Computed values

r2SCAN run on Ti2SiC3 (R3m, No. 160) (remark: the magnetic order is undecided) finished: maximum atomic magnetic moment μ_max = 0.18 μ_B, net magnetization = 0.04 T, absolute spin polarisation at the Fermi level = 4 %, magnetic energy difference ΔE = E_other − EFM (lowest-energy other order) = 0.0 meV per magnetic atom
r2SCAN run on lithium magnesium zinc arsenide (Li5MgZnAs3) (P3m1, No. 156) finished: formation enthalpy = -0.76 eV atom⁻¹
r2SCAN run on zirconium tantalum carbide (ZrTaC2) (R-3m, No. 166) finished: net magnetization = 0.00 μ_B/atom
HSE06 run on AcCdPO (R-3m) finished: theoretical bandgap energy = 1.88 eV
HSE06 run on rubidium silver scandium telluride (RbAg3Sc2Te5) (Cmcm, No. 63) finished: theoretical minimum direct energy gap = 1.38 eV
r2SCAN run on copper gold oxide (CuAuO3) (Cc, No. 9) finished: formation enthalpy = -0.33 eV atom⁻¹
r2SCAN+rVV10 run on indium telluride (InTe3) (Im-3m, No. 229) finished: average volume per atom = 30.9 A^3/atom
r2SCAN+U run on lead copper oxide (Pb3Cu2O4) (Im-3m, No. 229) finished: density ρ = 5.88 g/cm^3